Simulation summary

| compound | case | theory | remark | Arrhenius E_a for molecular desorption at 400 °C [eV] | log10 of the pre-exponential for desorption of the adsorbed molecule without reaction, in s⁻¹, at 400 °C | log10 of the molecular desorption rate constant in s⁻¹ at 250 °C | log10 of the molecular desorption rate constant in s⁻¹ at 400 °C | log10 of the molecular desorption rate constant in s⁻¹ at 550 °C |
|---|---|---|---|---|---|---|---|---|
| pristine (100) surface of TiN | MoCl5 adsorbed on a full inhibitor layer of 1-hexyne (bound by BuCCH → C6H9* + ½ H2; 5.6 per nm²), 1.78 nm² surface unit cell | transition-state theory on r²SCAN+rVV10 | not checked against measurements; it binds more strongly between the inhibitors; the adsorbed precursor is ionized, so this holds only at about one per cell; with estimated vibrations | 1.09 | 16.8 | 6.3 | 8.7 | 10.2 |